| Crystal | Symmetry | Functional | Result |
|---|---|---|---|
| hexagonal LaPbPd | #189 | DFT (r2SCAN) | electrons per atom (filled shells, La 5d) 2.1; band centre from the Fermi level (filled shells, La 5d) -2.33 eV; electrons per atom (filled shells, La 4f) 0.2; band centre from the Fermi level (filled shells, La 4f) -1.88 eV; electrons per atom (filled shells, Pd 4d) 9.3; band centre from the Fermi level (filled shells, Pd 4d) -3.36 eV |
| orthorhombic In6SrY5 | #71 | DFT (r2SCAN) | colour CIELAB (L*) 82; colour CIELAB (a*) -2; colour CIELAB (b*) -1; colour CIELAB (C*) 3 |